Simulation summary

When Ir4PdAl5 [P4/mmm] is calculated with DFT-r2SCAN, the ρλ along the worst axis is 26.3 ×10⁻¹⁶ Ω m².
We ran r2SCAN+U+rVV10 on Rb₃Cr₂SnBr₉ [P3̄m1] and found that its ρλ along the worst axis is 161 ×10⁻¹⁶ Ω m² and its spin polarization P of the electric current is 100 %.
When LaGe₃ [Cmcm] is calculated with DFT-r2SCAN, the ρλ along the worst axis is 71.8 ×10⁻¹⁶ Ω m².
We ran DFT-r2SCAN on LaMg₃Al₈ [P3m1] and found that its ρλ along the worst axis is 29.3 ×10⁻¹⁶ Ω m².
We ran DFT-r2SCAN on TiNiB₄ [P6/mmm] and found that its ρλ along the worst axis is 59.8 ×10⁻¹⁶ Ω m².
When La₄SiTe₃ [I4/mmm] is calculated with r2SCAN+rVV10, the ρλ along the worst axis is 30.5 ×10⁻¹⁶ Ω m².
We ran DFT-r2SCAN on MgZr₂C [P6₃/mmc] and found that its ρλ along the worst axis is 27.6 ×10⁻¹⁶ Ω m² and its spin polarization P of the electric current is 8 %.
We ran DFT-r2SCAN on Cu₁₁As₃ [Amm2] and found that its ρλ along the worst axis is 38.0 ×10⁻¹⁶ Ω m².
When CoNi₉Ge₂ [P4/mmm] is calculated with DFT-r2SCAN, the ρλ along the worst axis is 27.8 ×10⁻¹⁶ Ω m² and the spin polarization P of the electric current is 40 %.
We ran DFT-r2SCAN on La₃Pt₇Si₄ [C2/m] and found that its ρλ along the worst axis is 46.3 ×10⁻¹⁶ Ω m².
When Eu₂VO₄(SO₄) [I4̄m2] is calculated with DFT-r2SCAN, the ρλ along the worst axis is 490 ×10⁻¹⁶ Ω m².
When Yb3Ge5 [P-62m] is calculated with DFT-r2SCAN, the ρλ along the worst axis is 24.9 ×10⁻¹⁶ Ω m².
We ran DFT-r2SCAN on La₃Rh₄Ge₂ [C2/m] and found that its ρλ along the worst axis is 42.4 ×10⁻¹⁶ Ω m².
When SmPdSb [P63/mmc] is calculated with DFT-r2SCAN, the ρλ along the worst axis is 94.5 ×10⁻¹⁶ Ω m².
We ran DFT-r2SCAN on Ni₂IrGa [P4/mmm] and found that its ρλ along the worst axis is 8.58 ×10⁻¹⁶ Ω m² and its spin polarization P of the electric current is 12 %.
We ran DFT-r2SCAN on LaAg₅ [P6/mmm] and found that its ρλ along the worst axis is 22.4 ×10⁻¹⁶ Ω m².
When Y5AlSn2 [I4/mcm] is calculated with DFT-r2SCAN, the ρλ along the worst axis is 43.9 ×10⁻¹⁶ Ω m² and the spin polarization P of the electric current is -2 %.
We ran DFT-r2SCAN on Ta₂V₃Al [R3̄m] and found that its ρλ along the worst axis is 11.0 ×10⁻¹⁶ Ω m².
We ran DFT-r2SCAN on VWMo₆ [P4/mmm] and found that its ρλ along the worst axis is 8.92 ×10⁻¹⁶ Ω m².
We ran DFT-r2SCAN on CrFeIr2 [Pmmm] and found that its ρλ along the worst axis is 13.8 ×10⁻¹⁶ Ω m².
We ran DFT-r2SCAN on RhPt6Au [P4/mmm] and found that its ρλ along the worst axis is 8.87 ×10⁻¹⁶ Ω m² and its spin polarization P of the electric current is 21 %.
We ran DFT-r2SCAN on Sc₃Ni₂IrSn₃ [P6̄2m] and found that its ρλ along the worst axis is 56.1 ×10⁻¹⁶ Ω m².
When MnNi₂PdPt [P2₁/m] is calculated with DFT-r2SCAN, the ρλ along the worst axis is 14.6 ×10⁻¹⁶ Ω m² and the spin polarization P of the electric current is 62 %.
When CuFeCrS4 [P4122] is calculated with DFT-r2SCAN, the ρλ along the worst axis is 518 ×10⁻¹⁶ Ω m².
When Mg3RhAg2 [P4/mmm] is calculated with DFT-r2SCAN, the ρλ along the worst axis is 12.7 ×10⁻¹⁶ Ω m².
We ran r2SCAN+rVV10 on Y₆PtTe₃S₂ [C2/m] and found that its ρλ along the worst axis is 56.0 ×10⁻¹⁶ Ω m².
We ran DFT-r2SCAN on Sc3Pt2Si3 [Cmcm] and found that its ρλ along the worst axis is 44.7 ×10⁻¹⁶ Ω m².
When ScHfTe₄ [P2/m] is calculated with r2SCAN+rVV10, the ρλ along the worst axis is 45.5 ×10⁻¹⁶ Ω m².
We ran DFT-r2SCAN on Sc3Co6P5 [Pmmn] and found that its ρλ along the worst axis is 38.5 ×10⁻¹⁶ Ω m² and its spin polarization P of the electric current is -5 %.
When CaHf₅N₆ [C2/m] is calculated with DFT-r2SCAN, the ρλ along the worst axis is 14.7 ×10⁻¹⁶ Ω m².
When Mg5Au2 [Ibam] is calculated with DFT-r2SCAN, the ρλ along the worst axis is 12.4 ×10⁻¹⁶ Ω m².
When V₁₁Ru [Immm] is calculated with DFT-r2SCAN, the ρλ along the worst axis is 7.18 ×10⁻¹⁶ Ω m².